formula & case & theory & remark & result \\
\hline
Si-terminated C54 TiSi2(010) with one adsorbed N atom per cell & cut with its top layer 0.72 Å above the next (Ti) layer, 163 Å² surface cell, with a the shortest axis and c the longest & LAK + Boltzmann transport & the same calculation in r2SCAN missed its lab check on pure metals; the bare face reconstructs in this cell & degree of diffuse electron scattering, 1 - p (0 when purely specular) 0.663; direction-averaged (ρ − ρ_bulk)·d per surface of a thick film 12.85 μΩ cm nm; surface-scattering contribution to the resistivity–thickness product per surface, thick-film limit, current along [100] 10.82 μΩ cm nm; surface-scattering contribution to the resistivity–thickness product per surface, thick-film limit, current along [001] 14.99 μΩ cm nm; non-specular (diffuse) scattering cross section per defect 35.4 Å²; increase in ρt over the clean surface, normalized to 1 defect per nm² 6.86 μΩ cm nm \\
fcc Ir(110) with one adsorbed Cl atom per cell & 125 Å² surface cell & PBEsol + SOC + Boltzmann transport & the same calculation in r2SCAN missed its lab check & degree of diffuse electron scattering, 1 - p (0 when purely specular) 0.531; direction-averaged (ρ − ρ_bulk)·d per surface of a thick film 3.90 μΩ cm nm; surface-scattering contribution to the resistivity–thickness product per surface, thick-film limit, current along [11̄0] 3.02 μΩ cm nm; surface-scattering contribution to the resistivity–thickness product per surface, thick-film limit, current along [001] 4.78 μΩ cm nm; non-specular (diffuse) scattering cross section per defect 11.9 Å²; increase in ρt over the clean surface, normalized to 1 defect per nm² 0.87 μΩ cm nm \\
fcc Cu(110) with one adsorbed H atom per cell & 108 Å² surface cell & LAK + Boltzmann transport & the same calculation in r2SCAN missed its lab check & degree of diffuse electron scattering, 1 - p (0 when purely specular) 0.248; direction-averaged (ρ − ρ_bulk)·d per surface of a thick film 3.26 μΩ cm nm; surface-scattering contribution to the resistivity–thickness product per surface, thick-film limit, current along [11̄0] 2.76 μΩ cm nm; surface-scattering contribution to the resistivity–thickness product per surface, thick-film limit, current along [001] 3.78 μΩ cm nm; non-specular (diffuse) scattering cross section per defect 14.9 Å²; increase in ρt over the clean surface, normalized to 1 defect per nm² 1.97 μΩ cm nm \\
CsCl-type IrAl(110) roughened by a compact island of about half a monolayer of its own atoms & 101 Å² surface cell & LAK + Boltzmann transport & the same calculation in r2SCAN missed its lab check on pure metals; a wider cell would probably scatter more & degree of diffuse electron scattering, 1 - p (0 when purely specular) 0.453; direction-averaged (ρ − ρ_bulk)·d per surface of a thick film 22.13 μΩ cm nm; surface-scattering contribution to the resistivity–thickness product per surface, thick-film limit, current along [001] 16.18 μΩ cm nm; surface-scattering contribution to the resistivity–thickness product per surface, thick-film limit, current along [11̄0] 28.28 μΩ cm nm \\
molybdenum (211) surface (bcc) with one chemisorbed or physisorbed carbon atom per cell & 146 Å² surface cell & r2SCAN + Boltzmann transport & this method missed its lab check & degree of diffuse electron scattering, 1 - p (0 when purely specular) 0.599; direction-averaged (ρ − ρ_bulk)·d per surface of a thick film 6.87 μΩ cm nm; surface-scattering contribution to the resistivity–thickness product per surface, thick-film limit, current along [11̄1̄] 5.91 μΩ cm nm; surface-scattering contribution to the resistivity–thickness product per surface, thick-film limit, current along [011̄] 7.84 μΩ cm nm; non-specular (diffuse) scattering cross section per defect 31.4 Å²; increase in ρt over the clean surface, normalized to 1 defect per nm² 3.61 μΩ cm nm \\
thin melt-quenched SiO₂ liner on bcc Mo(111) & layer of 39 atoms per nm², mean of 2 samples, 155 Å² surface cell & r2SCAN + Boltzmann transport & this method missed its lab check; a learned potential made the layer & degree of diffuse electron scattering, 1 - p (0 when purely specular) 0.875; dρ/d(1/t) per surface in the thick-film limit 10.11 μΩ cm nm \\
bcc W(100) with one surface W vacancy per cell & 161 Å² surface cell & PBEsol + SOC + Boltzmann transport & the same calculation in r2SCAN missed its lab check; the bare face reconstructs in this cell & degree of diffuse electron scattering, 1 - p (0 when purely specular) 0.619; dρ/d(1/t) per surface in the thick-film limit 12.51 μΩ cm nm; non-specular (diffuse) scattering cross section per defect 31.4 Å²; increase in ρt over the clean surface, normalized to 1 defect per nm² 6.34 μΩ cm nm \\
hcp Ru(0001) substrate with a thin melt-and-quench SiO₂ coating & layer of 38 atoms per nm², mean of 2 samples, 101 Å² surface cell & r2SCAN + Boltzmann transport & this method missed its lab check; a learned potential made the layer & degree of diffuse electron scattering, 1 - p (0 when purely specular) 0.493; dρ/d(1/t) per surface in the thick-film limit 3.53 μΩ cm nm \\
N-adsorbed hcp Ru(101̄0) surface with one N adatom per surface cell & cut with its top layer 0.78 Å above the next, 92 Å² surface cell & LAK + Boltzmann transport & the same calculation in r2SCAN missed its lab check & degree of diffuse electron scattering, 1 - p (0 when purely specular) 0.728; direction-averaged (ρ − ρ_bulk)·d per surface of a thick film 4.92 μΩ cm nm; surface-scattering contribution to the resistivity–thickness product per surface, thick-film limit, current along [12̄10] 6.29 μΩ cm nm; surface-scattering contribution to the resistivity–thickness product per surface, thick-film limit, current along [0001] 3.55 μΩ cm nm; non-specular (diffuse) scattering cross section per defect 25.1 Å²; increase in ρt over the clean surface, normalized to 1 defect per nm² 1.70 μΩ cm nm \\
Al-terminated θ-CuAl2(110) with one adsorbed Al atom per cell & cut with its top layer 1.35 Å above the next (Al) layer, termination variant 1, 163 Å² surface cell & LAK + Boltzmann transport & the same calculation in r2SCAN missed its lab check on pure metals & degree of diffuse electron scattering, 1 - p (0 when purely specular) 0.480; direction-averaged (ρ − ρ_bulk)·d per surface of a thick film 6.45 μΩ cm nm; surface-scattering contribution to the resistivity–thickness product per surface, thick-film limit, current along [001] 5.52 μΩ cm nm; surface-scattering contribution to the resistivity–thickness product per surface, thick-film limit, current along [11̄0] 7.39 μΩ cm nm; non-specular (diffuse) scattering cross section per defect 14.5 Å²; increase in ρt over the clean surface, normalized to 1 defect per nm² 1.95 μΩ cm nm \\
fcc Cu(111) under a graphene monolayer & 89 Å² surface cell & r2SCAN + Boltzmann transport & this method missed its lab check; the layer has no moiré or disorder to scatter from & degree of diffuse electron scattering, 1 - p (0 when purely specular) 0.199; dρ/d(1/t) per surface in the thick-film limit 2.32 μΩ cm nm \\
Al-terminated CsCl-type NiAl(100) roughened by a two-layer-high mound of about one monolayer of its own atoms & 131 Å² surface cell & LAK + Boltzmann transport & the same calculation in r2SCAN missed its lab check on pure metals & degree of diffuse electron scattering, 1 - p (0 when purely specular) 0.849; dρ/d(1/t) per surface in the thick-film limit 9.58 μΩ cm nm \\
L10 TiAl(111) with a flat, clean surface & primitive surface cell & PBEsol + Boltzmann transport & the same calculation in r2SCAN missed its lab check on pure metals & degree of diffuse electron scattering, 1 - p (0 when purely specular) 0.860; direction-averaged (ρ − ρ_bulk)·d per surface of a thick film 15.26 μΩ cm nm; surface-scattering contribution to the resistivity–thickness product per surface, thick-film limit, current along [11̄0] 12.91 μΩ cm nm; surface-scattering contribution to the resistivity–thickness product per surface, thick-film limit, current along [112̄] 17.62 μΩ cm nm; complement of the specularity parameter, 1 - p, before structural relaxation (0 for specular scattering) 0.840; dρ/d(1/t) per surface in the thick-film limit for specularity parameter p = 0 17.76 μΩ cm nm \\
thin melt-quenched TaN liner on bcc Mo(100) & layer of 44 atoms per nm², mean of 2 samples, 159 Å² surface cell & PBEsol + Boltzmann transport & the same calculation in r2SCAN missed its lab check; a learned potential made the layer; the bare face reconstructs in this cell & degree of diffuse electron scattering, 1 - p (0 when purely specular) 0.702; dρ/d(1/t) per surface in the thick-film limit 8.60 μΩ cm nm \\
Ta-capped fcc Cu(110) (thin cap, melt-quenched) & layer of 26 atoms per nm², mean of 2 samples, 108 Å² surface cell & LAK + Boltzmann transport & the same calculation in r2SCAN missed its lab check; a learned potential made the layer; so thin a layer can crystallize, which makes the result depend on the cell & degree of diffuse electron scattering, 1 - p (0 when purely specular) 1.000; direction-averaged (ρ − ρ_bulk)·d per surface of a thick film 13.19 μΩ cm nm; surface-scattering contribution to the resistivity–thickness product per surface, thick-film limit, current along [11̄0] 13.13 μΩ cm nm; surface-scattering contribution to the resistivity–thickness product per surface, thick-film limit, current along [001] 13.25 μΩ cm nm \\
fcc Rh(111) surface with one O adatom per surface cell & 100 Å² surface cell & PBEsol + Boltzmann transport & the same calculation in r2SCAN missed its lab check & degree of diffuse electron scattering, 1 - p (0 when purely specular) 0.774; dρ/d(1/t) per surface in the thick-film limit 4.04 μΩ cm nm; non-specular (diffuse) scattering cross section per defect 15.2 Å²; increase in ρt over the clean surface, normalized to 1 defect per nm² 0.79 μΩ cm nm \\
Al/Pd-terminated B20 PdAl(210) with a flat, clean surface & cut with its top layer 0.21 Å above the next (Al/Pd) layer, primitive surface cell & r2SCAN + Boltzmann transport & this method missed its lab check on pure metals; leaves out conduction by topological surface states & degree of diffuse electron scattering, 1 - p (0 when purely specular) 0.637; direction-averaged (ρ − ρ_bulk)·d per surface of a thick film 21.73 μΩ cm nm; surface-scattering contribution to the resistivity–thickness product per surface, thick-film limit, current along [001] 18.91 μΩ cm nm; surface-scattering contribution to the resistivity–thickness product per surface, thick-film limit, current along [12̄0] 24.61 μΩ cm nm; complement of the specularity parameter, 1 - p, before structural relaxation (0 for specular scattering) 0.651; dρ/d(1/t) per surface in the thick-film limit for specularity parameter p = 0 34.12 μΩ cm nm \\
Pd/Si-terminated Fe2P-type Pd2Si(0001) with 12.4 O atoms per nm², deposited at random and annealed & mean of 2 samples, cut with its top layer 1.75 Å above the next (Pd/Si) layer, termination variant 1, 145 Å² surface cell & PBEsol + Boltzmann transport & the same calculation in r2SCAN missed its lab check on pure metals; some of the deposited atoms didn't stay & degree of diffuse electron scattering, 1 - p (0 when purely specular) 0.540; dρ/d(1/t) per surface in the thick-film limit 27.95 μΩ cm nm \\
Pd/Si-terminated Fe2P-type Pd2Si(0001) under a thin melt-quenched TiN layer & layer of 44 atoms per nm², mean of 2 samples, cut with its top layer 1.75 Å above the next (Pd/Si) layer, termination variant 1, 145 Å² surface cell & PBEsol + Boltzmann transport & the same calculation in r2SCAN missed its lab check on pure metals; a learned potential made the layer; so thin a layer can crystallize, which makes the result depend on the cell & degree of diffuse electron scattering, 1 - p (0 when purely specular) 0.841; dρ/d(1/t) per surface in the thick-film limit 43.55 μΩ cm nm \\
Si-terminated C54 TiSi2(010) under a thin melt-quenched SiO2 layer & layer of 39 atoms per nm², mean of 2 samples, cut with its top layer 0.72 Å above the next (Ti) layer, 163 Å² surface cell, with a the shortest axis and c the longest & r2SCAN + Boltzmann transport & this method missed its lab check on pure metals; a learned potential made the layer; the bare face reconstructs in this cell & degree of diffuse electron scattering, 1 - p (0 when purely specular) 0.787; direction-averaged (ρ − ρ_bulk)·d per surface of a thick film 15.22 μΩ cm nm; surface-scattering contribution to the resistivity–thickness product per surface, thick-film limit, current along [100] 15.04 μΩ cm nm; surface-scattering contribution to the resistivity–thickness product per surface, thick-film limit, current along [001] 15.41 μΩ cm nm \\
Si-terminated IrSi(001) surface, MnP structure type, atomically flat and clean & cut with its top layer 0.79 Å above the next (Si) layer, primitive surface cell & PBEsol + Boltzmann transport & the same calculation in r2SCAN missed its lab check on pure metals & degree of diffuse electron scattering, 1 - p (0 when purely specular) 0.551; direction-averaged (ρ − ρ_bulk)·d per surface of a thick film 43.17 μΩ cm nm; surface-scattering contribution to the resistivity–thickness product per surface, thick-film limit, current along [010] 0.44 μΩ cm nm; surface-scattering contribution to the resistivity–thickness product per surface, thick-film limit, current along [100] 86.20 μΩ cm nm; complement of the specularity parameter, 1 - p, before structural relaxation (0 for specular scattering) 0.579; dρ/d(1/t) per surface in the thick-film limit for specularity parameter p = 0 78.31 μΩ cm nm \\
Cu3Au-type Al₃Zr(111) with one adsorbed carbon atom per surface cell & 116 Å² surface cell & r2SCAN + Boltzmann transport & this method missed its lab check on pure metals; a wider cell would probably scatter more & degree of diffuse electron scattering, 1 - p (0 when purely specular) 0.619; dρ/d(1/t) per surface in the thick-film limit 10.86 μΩ cm nm; non-specular (diffuse) scattering cross section per defect 14.7 Å²; increase in ρt over the clean surface, normalized to 1 defect per nm² 2.58 μΩ cm nm \\
hcp Ru(0001) under a thin melt-quenched Ta layer & layer of 26 atoms per nm², mean of 2 samples, 101 Å² surface cell & LAK + Boltzmann transport & the same calculation in r2SCAN missed its lab check; a learned potential made the layer; so thin a layer can crystallize, which makes the result depend on the cell & degree of diffuse electron scattering, 1 - p (0 when purely specular) 0.635; dρ/d(1/t) per surface in the thick-film limit 4.55 μΩ cm nm \\
P21/m AuAl(010) with one adsorbed C atom per cell & 160 Å² surface cell, cell with β = 92° & PBEsol + SOC + Boltzmann transport & the same calculation in r2SCAN missed its lab check on pure metals; includes a change of the whole surface's reconstruction; a wider cell would probably scatter more & degree of diffuse electron scattering, 1 - p (0 when purely specular) 0.488; direction-averaged (ρ − ρ_bulk)·d per surface of a thick film 10.23 μΩ cm nm; surface-scattering contribution to the resistivity–thickness product per surface, thick-film limit, current along [100] 12.69 μΩ cm nm; added resistivity times thickness per surface of a thick film (current perpendicular to [100]) 7.78 μΩ cm nm; non-specular (diffuse) scattering cross section per defect 42.5 Å²; increase in ρt over the clean surface, normalized to 1 defect per nm² 8.90 μΩ cm nm \\
I4/mmm Al4Ca(100) with a flat, clean surface & primitive surface cell & r2SCAN + Boltzmann transport & this method missed its lab check on pure metals & degree of diffuse electron scattering, 1 - p (0 when purely specular) 0.279; direction-averaged (ρ − ρ_bulk)·d per surface of a thick film 16.30 μΩ cm nm; surface-scattering contribution to the resistivity–thickness product per surface, thick-film limit, current along [010] 10.09 μΩ cm nm; surface-scattering contribution to the resistivity–thickness product per surface, thick-film limit, current along [001] 22.54 μΩ cm nm; complement of the specularity parameter, 1 - p, before structural relaxation (0 for specular scattering) 0.259; dρ/d(1/t) per surface in the thick-film limit for specularity parameter p = 0 58.37 μΩ cm nm \\